Relaxed structures from a DFT study of these cases:
- a 2-atom Ta cluster on α-cristobalite SiO2(101) with 2.4 OSiMe3 and 2.4 OH per nm²
- a single Ta adatom on α-cristobalite SiO2(101) with 2.4 OSiMe3 and 2.4 OH per nm²
- a 3-atom Ta cluster on α-cristobalite SiO2(101) with 2.4 OSiMe3 and 2.4 OH per nm²
- a 4-atom Ta cluster on α-cristobalite SiO2(101) with 2.4 OSiMe3 and 2.4 OH per nm²
- a 5-atom Ta cluster on α-cristobalite SiO2(101) with 2.4 OSiMe3 and 2.4 OH per nm²
- a 6-atom Ta cluster on α-cristobalite SiO2(101) with 2.4 OSiMe3 and 2.4 OH per nm²

They can include metastable forms and reference structures, such as a clean host or a free molecule. Learned potentials proposed many of the starting structures, and made any amorphous part.

A slab (C12H48O64Si36Ta6), relaxed in r2SCAN+rVV10 with the first 40 atoms held:
166
Lattice="12.8567 0 0 -2.0524 12.6918 0 0 0 30.6" pbc="T T F"
H 7.08 2.814 2
H 3.353 5.987 2
H -0.375 9.16 2
H 8.755 12.333 2
H 1.73 0.184 2.474
H 10.859 3.357 2.474
H 7.132 6.53 2.474
H 3.405 9.703 2.474
O 5.86 1.102 3.332
O 2.133 4.275 3.332
O 11.262 7.448 3.332
O 7.535 10.621 3.332
Si 6.589 2.542 3.355
Si 2.862 5.715 3.355
Si -0.866 8.888 3.355
Si 8.264 12.061 3.355
Si 2.254 0.294 3.843
O 9.266 0.518 3.774
Si 11.383 3.467 3.843
O 5.539 3.691 3.774
Si 7.656 6.64 3.843
O 1.812 6.864 3.774
Si 3.929 9.813 3.843
O 10.942 10.037 3.774
O 0 2.816 3.898
O 9.129 5.989 3.898
O 5.402 9.162 3.898
O 1.675 12.335 3.898
Si 5.232 0.017 4.345
O 2.383 1.84 4.29
Si 1.505 3.19 4.345
O 11.512 5.013 4.29
Si 10.634 6.363 4.345
O 7.785 8.186 4.29
Si 6.907 9.536 4.345
O 4.058 11.358 4.29
O 7.806 2.577 4.414
O 4.078 5.75 4.414
O 0.351 8.923 4.414
O 9.48 12.096 4.414
Si 9.114 1.715 4.841
Si 5.375 4.896 4.846
Si 1.648 8.072 4.84
Si 10.771 11.23 4.848
O 10.4 2.687 4.864
O 6.682 5.846 4.863
O 2.958 9.018 4.865
O -0.774 12.177 4.867
O 1.54 3.882 5.809
O 10.694 6.992 5.83
O 6.965 10.192 5.818
O 5.211 0.59 5.861
O 9.038 1.031 6.315
O 5.17 4.328 6.338
O 1.403 7.539 6.334
O 10.517 10.602 6.325
O 0.234 2.098 7.112
Si 0.993 3.521 7.29
Si 10.146 6.769 7.325
O 5.708 8.457 7.291
Si 6.408 9.906 7.297
Si 4.746 0.343 7.394
O 9.242 5.434 7.351
O 1.996 11.587 7.541
O 9.211 8.032 7.704
O 5.35 11.047 7.71
Si 9.609 1.337 7.793
Si 5.754 4.49 7.836
O -0.097 4.599 7.807
O 3.536 7.035 7.758
Si 2.043 7.641 7.81
O -0.207 10.091 7.782
Si -1.637 10.82 7.763
O 3.699 1.476 7.852
O 7.228 3.845 7.919
O 9.63 2.923 7.993
O -1.452 12.382 8.035
O 11.08 0.754 8.198
O 6.057 0.477 8.346
Si -0.148 1.094 8.331
O 2.223 3.548 8.335
Si 8.745 4.228 8.299
O 5.89 6.038 8.294
Si 5.013 7.393 8.297
O 11.347 6.699 8.393
O 2.128 9.145 8.407
O 7.625 9.998 8.364
Si 1.225 10.498 8.463
O 8.678 0.438 8.82
O 4.785 3.702 8.835
Si -0.21 5.832 8.84
O 1.115 6.753 8.769
Si 8.898 9.129 8.83
Si 5.226 12.226 8.809
Si 3.502 2.718 8.873
O 10.213 10.161 8.923
O 0.414 1.8 9.65
O 4.999 7.953 9.814
O 8.948 4.572 9.876
H 4.566 8.791 10.005
O 0.965 11.021 9.958
H 10.02 2.018 10.176
H 8.635 5.414 10.217
H -0.241 8.496 10.31
O 8.698 8.474 10.267
O 5.066 11.626 10.277
O 3.371 2.211 10.393
O -0.34 5.407 10.391
Ta 10.31 0.21 10.593
H 7.653 1.948 10.938
H 11.06 7.968 10.957
Ta 10.191 11.015 11.045
H 5.955 1.506 11.121
H 2.445 6.006 11.138
H 4.378 5.08 11.179
C -0.738 8.082 11.191
H 2.145 7.726 11.327
Ta -0.105 1.068 11.42
H 1.121 3.741 11.446
Ta -0.267 11.538 11.403
C 6.942 1.421 11.585
Si 0.054 6.46 11.641
H 5.618 3.954 11.724
C 1.901 6.74 11.731
H 6.175 9.404 11.71
Si 5.363 12.315 11.819
Ta 10.537 2.41 11.935
Si 3.418 2.875 11.92
C 4.606 4.316 11.923
H 9.777 6.271 11.939
Si 8.445 8.415 11.946
H 1.725 0.57 12.005
H -0.626 8.799 12.011
H 8.025 5.99 12.079
H 6.093 7.681 12.054
C 1.676 3.417 12.331
C 6.627 8.602 12.292
C 7.106 12.063 12.286
C 8.852 6.64 12.386
H 3.164 11.347 12.426
H 6.928 1.95 12.539
H 7.238 11 12.521
H 4.292 0.68 12.7
C 9.525 9.711 12.707
H 2.28 6.696 12.754
H -0.189 10.517 12.849
H 1.113 2.62 12.851
H 4.606 4.795 12.907
C 4.146 11.407 12.904
H 1.675 4.249 13.039
H 12.01 4.676 13.135
H 4.484 10.385 13.091
C 3.978 1.61 13.174
C -0.626 5.746 13.228
H 10.379 9.264 13.223
Ta 10.632 0.497 13.333
H 12.558 0.552 13.325
H 6.477 8.828 13.351
H 11.318 6.249 13.547
H 8.941 6.525 13.47
H 8.946 10.25 13.469
H 4.827 1.981 13.752
H 3.173 1.364 13.869
H 10.666 2.304 13.927
H 4.025 11.899 13.871
H 0.099 5.846 14.039

A slab (C12H48O64Si36Ta6), relaxed in r2SCAN+rVV10 with the first 40 atoms held:
166
Lattice="12.8567 0 0 -2.0524 12.6918 0 0 0 30.6" pbc="T T F"
H 7.08 2.814 2
H 3.353 5.987 2
H -0.375 9.16 2
H 8.755 12.333 2
H 1.73 0.184 2.474
H 10.859 3.357 2.474
H 7.132 6.53 2.474
H 3.405 9.703 2.474
O 5.86 1.102 3.332
O 2.133 4.275 3.332
O 11.262 7.448 3.332
O 7.535 10.621 3.332
Si 6.589 2.542 3.355
Si 2.862 5.715 3.355
Si -0.866 8.888 3.355
Si 8.264 12.061 3.355
Si 2.254 0.294 3.843
O 9.266 0.518 3.774
Si 11.383 3.467 3.843
O 5.539 3.691 3.774
Si 7.656 6.64 3.843
O 1.812 6.864 3.774
Si 3.929 9.813 3.843
O 10.942 10.037 3.774
O 0 2.816 3.898
O 9.129 5.989 3.898
O 5.402 9.162 3.898
O 1.675 12.335 3.898
Si 5.232 0.017 4.345
O 2.383 1.84 4.29
Si 1.505 3.19 4.345
O 11.512 5.013 4.29
Si 10.634 6.363 4.345
O 7.785 8.186 4.29
Si 6.907 9.536 4.345
O 4.058 11.358 4.29
O 7.806 2.577 4.414
O 4.078 5.75 4.414
O 0.351 8.923 4.414
O 9.48 12.096 4.414
Si 9.109 1.718 4.833
Si 5.379 4.897 4.844
Si 1.645 8.073 4.841
Si 10.767 11.238 4.829
O 10.399 2.687 4.864
O 6.677 5.854 4.859
O 2.951 9.026 4.862
O -0.774 12.18 4.865
O 10.691 6.98 5.835
O 5.31 0.6 5.865
O 1.554 3.752 5.871
O 6.958 10.127 5.86
O 8.959 1.042 6.284
O 5.205 4.332 6.343
O 1.428 7.54 6.348
O 10.455 10.58 6.264
Si 5.027 0.206 7.405
Si 1.385 3.389 7.445
O 10.036 4.994 7.439
Si 10.487 6.545 7.376
O 6.208 8.143 7.423
Si 6.724 9.666 7.389
O -0.064 10.199 7.361
O 3.761 7.342 7.459
O 2.297 11.439 7.464
O 11.323 0.875 7.566
O 7.546 4.264 7.552
Si -1.598 10.66 7.646
Si 9.765 1.166 7.68
O 0.821 1.917 7.681
Si 2.22 7.668 7.749
Si 5.968 4.434 7.766
O 9.334 7.471 8.025
O 3.973 1.21 8.079
O 0.323 4.454 8.096
O 5.584 10.602 8.075
O 2.804 3.571 8.221
O -0.978 6.739 8.178
Si 1.256 10.48 8.222
O 6.402 0.209 8.287
O 9.39 2.583 8.319
Si 8.972 4.122 8.292
Si 5.131 7.323 8.3
O 8.059 9.78 8.289
O -1.547 12.142 8.255
O 5.684 5.835 8.507
O 2.055 9.109 8.466
O 9.093 0.014 8.636
Si 12.598 1.075 8.648
O 5.39 3.284 8.733
O 10.63 9.629 8.725
O 1.615 6.602 8.785
Si 5.58 12.017 8.839
Si 3.923 2.608 8.889
Si 0.186 5.866 8.88
Si 9.229 8.833 8.901
H 12.238 3.411 9.126
O 11.914 2.572 9.485
O 0.685 11.11 9.652
O 8.888 4.65 9.822
O 4.83 7.98 9.754
O 3.665 2.312 10.443
O -0.139 5.646 10.44
O 8.943 8.425 10.423
H 0.034 8.69 10.361
H 1.333 11.298 10.351
H 9.302 4.078 10.477
H 5.235 7.576 10.525
O 5.613 11.865 10.467
Ta -1.347 12.153 10.463
H 2.587 12.685 10.453
H 6.71 2.15 10.625
Ta 8.177 12.254 10.793
H 11.267 8.347 10.928
H 4.314 5.279 11.007
H 3.06 11.026 10.991
H 6.178 9.423 11.101
Ta 11.957 1.375 11.225
C -0.543 8.349 11.224
H 1.362 4.17 11.309
H 7.277 5.958 11.27
H 2.42 7.266 11.299
C 2.975 12.083 11.277
C 7.138 1.726 11.538
H 8.232 1.829 11.488
H 5.682 4.309 11.556
Si 0.067 6.676 11.747
Si 4.713 12.604 11.697
C 4.659 4.601 11.795
Si 3.533 3.117 11.886
Si 8.204 8.175 11.88
H -0.401 9.098 12.012
H 1.17 2.623 12.143
C 1.763 3.566 12.123
H 8.785 5.772 12.14
C 7.87 6.362 12.091
C 6.599 9.101 12.053
H 2.277 12.166 12.111
C 1.862 6.939 12.181
Ta 9.935 11.091 12.265
H 6.795 2.32 12.386
H 2.367 6.075 12.605
H 5.846 8.498 12.576
H 6.781 10.007 12.634
H 4.672 5.16 12.735
H 10.868 6.014 12.927
H 1.908 7.75 12.916
H 7.318 6.212 13.024
H 10.424 8.804 12.996
H 1.576 4.077 13.069
C -0.919 5.935 13.135
Ta 0.554 0.307 13.164
Ta 10.736 0.386 13.321
H 3.313 1.106 13.271
H 4.995 1.64 13.341
C 3.965 1.989 13.308
H -0.692 4.873 13.259
C 9.363 8.71 13.27
C 5.072 11.917 13.384
H 4.706 10.893 13.486
H 6.138 11.924 13.634
H 9.033 9.633 13.792
H -0.725 6.44 14.084
H 9.365 7.949 14.056
H 4.544 12.533 14.118
H 3.761 2.514 14.246

A slab (C12H48O64Si36Ta6), relaxed in PBEsol with the first 40 atoms held:
166
Lattice="12.8567 0 0 -2.0524 12.6918 0 0 0 30.6" pbc="T T F"
H 7.08 2.814 2
H 3.353 5.987 2
H -0.375 9.16 2
H 8.755 12.333 2
H 1.73 0.184 2.474
H 10.859 3.357 2.474
H 7.132 6.53 2.474
H 3.405 9.703 2.474
O 5.86 1.102 3.332
O 2.133 4.275 3.332
O 11.262 7.448 3.332
O 7.535 10.621 3.332
Si 6.589 2.542 3.355
Si 2.862 5.715 3.355
Si -0.866 8.888 3.355
Si 8.264 12.061 3.355
Si 2.254 0.294 3.843
O 9.266 0.518 3.774
Si 11.383 3.467 3.843
O 5.539 3.691 3.774
Si 7.656 6.64 3.843
O 1.812 6.864 3.774
Si 3.929 9.813 3.843
O 10.942 10.037 3.774
O 0 2.816 3.898
O 9.129 5.989 3.898
O 5.402 9.162 3.898
O 1.675 12.335 3.898
Si 5.232 0.017 4.345
O 2.383 1.84 4.29
Si 1.505 3.19 4.345
O 11.512 5.013 4.29
Si 10.634 6.363 4.345
O 7.785 8.186 4.29
Si 6.907 9.536 4.345
O 4.058 11.358 4.29
O 7.806 2.577 4.414
O 4.078 5.75 4.414
O 0.351 8.923 4.414
O 9.48 12.096 4.414
Si 9.109 1.715 4.839
Si 10.769 11.237 4.848
O 10.405 2.684 4.881
Si 5.382 4.897 4.858
O 6.686 5.852 4.874
Si 1.648 8.074 4.85
O 2.959 9.024 4.877
O -0.768 12.181 4.881
O 5.326 0.599 5.875
O 1.539 3.731 5.894
O 10.695 6.953 5.858
O 6.996 10.098 5.88
O 8.914 1.021 6.282
O 10.436 10.612 6.303
O 5.195 4.346 6.368
O 1.395 7.567 6.367
Si 5.037 0.179 7.415
Si 10.491 6.484 7.398
O 6.241 8.068 7.416
Si 6.746 9.604 7.404
O -0.094 10.272 7.407
O 2.312 11.401 7.431
O 11.276 0.905 7.538
Si 1.383 3.355 7.476
O 10.062 4.918 7.453
O 3.742 7.446 7.46
O 7.519 4.397 7.622
Si 9.707 1.158 7.69
O 0.784 1.887 7.713
Si -1.649 10.647 7.717
Si 5.925 4.472 7.817
Si 2.189 7.707 7.773
O 3.977 1.171 8.111
O 9.307 7.376 8.06
O 5.58 10.544 8.056
O 2.811 3.525 8.248
O 0.338 4.424 8.179
O -0.979 6.698 8.221
O 6.393 0.157 8.337
O 9.251 2.548 8.346
Si 8.945 4.123 8.334
Si 5.097 7.367 8.332
Si 1.24 10.525 8.259
O 8.048 9.697 8.373
O -1.668 12.108 8.413
O 1.971 9.119 8.55
O 5.535 5.839 8.591
O 7.029 12.66 8.644
Si 12.496 1.114 8.677
O 10.632 9.525 8.738
O 5.406 3.263 8.759
O 1.643 6.588 8.793
Si 3.94 2.573 8.931
Si 0.209 5.862 8.943
Si 5.575 11.944 8.856
Si 9.231 8.732 8.96
H 12.26 3.449 9.115
O 11.82 2.637 9.47
O 4.788 8.116 9.739
O 0.741 11.239 9.683
O 8.912 4.623 9.879
H 1.445 11.409 10.357
O 3.701 2.262 10.491
H 9.423 4.056 10.487
O -0.075 5.694 10.525
H 5.416 8.056 10.482
O 9.015 8.297 10.499
H 0.147 8.819 10.539
O 5.666 11.745 10.487
Ta -1.265 12.304 10.515
H 2.674 12.651 10.7
Ta 8.125 12.213 10.763
H 3.061 10.875 10.98
H 11.386 8.356 11.088
Ta 11.872 1.389 11.179
H 6.776 1.961 11.16
H 2.6 7.324 11.177
H 4.64 5.115 11.285
H 1.474 4.224 11.373
C -0.413 8.396 11.388
C 3.037 11.892 11.416
H 6.391 9.167 11.681
H 8.043 5.454 11.814
Si 0.269 6.72 11.824
H 6.076 7.372 11.924
Si 4.811 12.284 11.86
C 7.213 1.411 12.011
H 8.315 1.567 11.993
Si 3.559 2.99 11.99
H 5.84 3.992 11.972
Si 8.497 7.878 12.023
C 4.812 4.373 12.082
C 2.101 6.958 12.088
Ta 9.978 11.043 12.109
H 1.14 2.669 12.17
C 1.815 3.571 12.188
H 9.761 5.725 12.188
C 6.679 8.25 12.222
H -0.305 9.111 12.225
H 2.369 11.894 12.291
H 2.621 6.053 12.429
C 8.739 6.076 12.393
H 6.822 1.846 12.944
H 2.219 7.729 12.871
Ta 0.353 0.414 13.138
H 3.105 0.884 13.131
H 1.655 4.088 13.147
H 4.743 4.891 13.053
H 10.549 8.947 13.117
Ta 10.632 0.146 13.268
C 3.816 1.718 13.33
H -0.633 4.889 13.252
C -0.533 5.982 13.339
H 6.447 8.426 13.285
C 9.462 8.826 13.325
H 4.752 10.287 13.334
H 4.829 1.301 13.402
H 6.342 11.118 13.436
C 5.247 11.271 13.359
H 8.541 5.922 13.467
H 11.319 6.395 13.517
H 9.011 9.82 13.629
H 0.076 6.197 14.233
H 3.563 2.168 14.305
H 9.443 8.245 14.263
H 4.901 11.801 14.262

A slab (C12H48O64Si36Ta6), relaxed in rev-vdW-DF2 with the first 40 atoms held:
166
Lattice="12.8567 0 0 -2.0524 12.6918 0 0 0 30.6" pbc="T T F"
H 7.08 2.814 2
H 3.353 5.987 2
H -0.375 9.16 2
H 8.755 12.333 2
H 1.73 0.184 2.474
H 10.859 3.357 2.474
H 7.132 6.53 2.474
H 3.405 9.703 2.474
O 5.86 1.102 3.332
O 2.133 4.275 3.332
O 11.262 7.448 3.332
O 7.535 10.621 3.332
Si 6.589 2.542 3.355
Si 2.862 5.715 3.355
Si -0.866 8.888 3.355
Si 8.264 12.061 3.355
Si 2.254 0.294 3.843
O 9.266 0.518 3.774
Si 11.383 3.467 3.843
O 5.539 3.691 3.774
Si 7.656 6.64 3.843
O 1.812 6.864 3.774
Si 3.929 9.813 3.843
O 10.942 10.037 3.774
O 0 2.816 3.898
O 9.129 5.989 3.898
O 5.402 9.162 3.898
O 1.675 12.335 3.898
Si 5.232 0.017 4.345
O 2.383 1.84 4.29
Si 1.505 3.19 4.345
O 11.512 5.013 4.29
Si 10.634 6.363 4.345
O 7.785 8.186 4.29
Si 6.907 9.536 4.345
O 4.058 11.358 4.29
O 7.806 2.577 4.414
O 4.078 5.75 4.414
O 0.351 8.923 4.414
O 9.48 12.096 4.414
Si 9.103 1.708 4.857
O 10.407 2.676 4.892
Si 5.378 4.894 4.859
O 6.687 5.849 4.885
Si 1.646 8.067 4.853
O 2.962 9.021 4.891
Si 10.771 11.234 4.863
O -0.762 12.18 4.892
O 5.313 0.671 5.85
O 1.543 3.752 5.889
O 10.689 6.982 5.851
O 7.001 10.141 5.863
O 8.888 1.011 6.309
O 10.486 10.596 6.328
O 5.157 4.329 6.363
O 1.411 7.501 6.355
O 2.158 11.46 7.22
O 6.119 8.1 7.281
Si 4.942 0.212 7.363
O 10.022 4.92 7.383
Si 10.421 6.499 7.379
Si 6.653 9.627 7.362
Si 1.324 3.39 7.469
O 7.53 4.154 7.493
O 3.732 7.086 7.491
O -0.084 10.003 7.518
O 11.226 0.797 7.615
Si 9.65 1.093 7.742
O 0.674 1.933 7.677
Si 2.238 7.63 7.746
Si 5.963 4.396 7.775
Si -1.606 10.576 7.756
O 9.2 7.376 8.009
O 5.48 10.573 7.979
O 3.875 1.191 8.086
O 0.294 4.506 8.124
Si 1.329 10.439 8.156
O 6.268 0.149 8.32
O 2.729 3.548 8.302
Si 8.947 4.074 8.274
O 11.762 6.738 8.271
Si 5.137 7.264 8.274
O 9.35 2.526 8.407
O 2.271 9.143 8.352
O 7.912 9.678 8.393
O -1.444 12.056 8.395
O 5.798 5.817 8.541
Si 12.445 1.158 8.726
O 5.355 3.255 8.752
O 10.504 9.537 8.767
O 6.896 12.676 8.754
Si 3.88 2.58 8.935
Si 0.126 5.905 8.945
O 1.517 6.726 8.869
Si 9.112 8.715 8.941
Si 5.437 11.92 8.876
H 12.227 3.496 9.209
O 11.851 2.662 9.56
O 0.982 11.145 9.637
O 4.802 8.021 9.676
O 8.852 4.689 9.782
H 1.666 11.105 10.339
H 5.48 8.163 10.354
H -0.076 8.784 10.421
Ta -0.933 12.391 10.402
O 3.68 2.285 10.515
H 9.288 4.145 10.461
O -0.147 5.668 10.528
O 8.885 8.278 10.484
O 5.283 11.583 10.458
H 6.696 1.942 10.706
Ta 8.48 12.299 10.812
H 4.451 5.337 10.951
H 11.189 8.292 11.02
H 2.451 7.43 11.204
H 2.266 12.637 11.231
Ta 12.209 1.38 11.291
C -0.609 8.386 11.297
H 8.303 1.554 11.397
H 1.452 4.265 11.427
H 5.809 4.306 11.452
C 7.211 1.5 11.573
H 7.555 5.577 11.553
H 6.375 9.492 11.606
H 2.796 10.918 11.606
C 4.8 4.642 11.73
Si 0.126 6.742 11.807
Si 4.697 12.395 11.818
Si 3.644 3.186 11.934
Ta 10.389 10.956 11.879
C 2.872 11.989 11.881
Si 8.299 7.907 12.005
C 1.936 7.122 12.126
H 5.798 7.852 12.124
H -0.487 9.126 12.113
C 6.58 8.62 12.247
C 1.897 3.708 12.261
H 9.182 5.582 12.271
C 8.198 6.07 12.291
H 1.272 2.8 12.421
H 7.005 2.121 12.457
H 2.505 6.303 12.58
H 4.875 5.205 12.675
H 1.966 7.977 12.825
H 2.457 12.07 12.894
Ta 0.754 0.178 13.177
H 1.831 4.315 13.177
H 11.059 5.964 13.184
H 10.481 8.305 13.249
H 7.765 5.914 13.294
C -0.707 6 13.304
C 9.424 8.586 13.344
H 6.492 8.973 13.285
H 6.498 11.54 13.332
H 5.167 1.796 13.433
C 4.133 2.158 13.423
C 5.405 11.679 13.392
Ta 9.062 12.664 13.375
H 3.461 1.288 13.521
H -0.365 4.97 13.479
H 9.34 9.691 13.514
H 4.931 10.717 13.639
H -0.487 6.593 14.207
H 5.196 12.381 14.216
H 3.99 2.789 14.316
H 9.082 8.15 14.299
